freestanding (110)-oriented Hf$_{0.5}$Zr$_{0.5}$O$_{2}$ thin film 8 cation layers thick, cut from the ferroelectric orthorhombic Pca2_1 phase, polar axis c, Hf and Zr in alternate planes, with 1 HCl taken up on each face per 37 Å² cell; r²SCAN+rVV10 (remark: not checked against measurements); interlayer separation Δz between cation planes 1 and 2 (plane 1 at the surface, two-face average): 1.454 Å; interlayer separation Δz between cation planes 2 and 3 (plane 1 at the surface, two-face average): 2.127 Å; interlayer separation Δz between cation planes 3 and 4 (plane 1 at the surface, two-face average): 1.546 Å; interlayer separation Δz between cation planes 4 and 5 (plane 1 at the surface, two-face average): 2.081 Å
M-phase (P21/c) HfO$_{2}$ (100) film with 6 layers of metal ions and vacuum on both sides, with 1 H2O taken up on each face per 27 Å² cell; r²SCAN+rVV10 (remark: not checked against measurements); interlayer separation Δz between cation planes 1 and 2 (plane 1 at the surface, two-face average): 2.242 Å; interlayer separation Δz between cation planes 2 and 3 (plane 1 at the surface, two-face average): 2.782 Å; interlayer separation Δz between cation planes 3 and 4 (plane 1 at the surface, two-face average): 2.235 Å
M-phase (P21/c) ZrO$_{2}$ (-111) film with 5 layers of metal ions and vacuum on both sides, 2×1 cell, bare; r²SCAN+rVV10 (remark: not checked against measurements); interlayer separation Δz between cation planes 1 and 2 (plane 1 at the surface, two-face average): 3.177 Å; interlayer separation Δz between cation planes 2 and 3 (plane 1 at the surface, two-face average): 3.167 Å